Computed values

Ti6Si2BC [C2/m] was studied in PET-OMat-S (machine-learned potential), where its shear modulus (Hill average) equals 105.9 GPa, its Young's modulus (Hill average) equals 258.6 GPa, its Poisson's ratio (Hill average) equals 0.221, its longitudinal speed of sound in a polycrystal equals 8.225 km/s, its transverse speed of sound in a polycrystal equals 4.921 km/s and its elastic Debye temperature equals 674.1 K.
Within r2SCAN, tetragonal Al3Co4Ti [No. 139] (P = 9 GPa) is found to have a density of states within about 0.2 eV of the Fermi level of 0.461 states/eV per atom, a spin polarisation near the Fermi level of 72.48 % and a largest spin moment on one atom of 0.480 μB.
Within r2SCAN+rVV10, triclinic C7H3ClN2O2 [No. 2] (remark: doubtful) is found to have a hole mass (harmonic mean over directions) of 2.811 m_e.
orthorhombic HfSiC2 [No. 26] was studied in r2SCAN, where its lattice constant a equals 3.339 Å, its lattice constant b equals 6.154 Å, its lattice constant c equals 4.932 Å, its density equals 7.557 g/cm³ and its mean distance to the nearest neighbour equals 1.946 Å.
C40 chromium disilicide [No. 180] ((0001) in-plane biaxial strain of -0.75%) was studied in LC-ωPBE, where its calculated smallest direct gap equals 6.175 eV. In experiments on unstrained CrSi2 (P6222), the smallest direct gap is 0.67 eV (optical absorption).
Within SG4, tetragonal MoZr2Ge2 [No. 127] (lattice fixed to that of Zr2MoSi2) is found to have a density of states within about 0.2 eV of the Fermi level of 0.318 states/eV per atom.
triclinic C20H10N2 [No. 2] (P = 3 GPa) was studied in DD-RSH-CAM, where its calculated smallest direct gap equals 1.727 eV.
Within PET-OMAD-S (machine-learned potential), trigonal Sn2Pb4Se5Te [No. 156] is found to have a bulk modulus of 47 GPa.